Calculated properties

When tetragonal HfCd (space group P4/nmm) is calculated with DFT-LDA, the volume is 19.7 Å^3/atom.